DFT results

According to r2SCAN ΔSCF on r2SCAN+rVV10 geometries, a C atom (in a molecule with no bond to the surface; bonded to 3 H and C) of intact adsorbed Si(nPr)(OMe)3 on amorphous SiO2 bearing 4.1 OH groups per square nanometer (coverage 0.69 per nm²) (remark: its lab check passed, but had no case like this; one small patch, and a learned potential made the glass; the surface is metastable, as it has a lower form) has a C 1s core-level binding energy (CLBE, from the surface's pre-adsorption vacuum level, aligned to one measured peak) of 289.46 eV.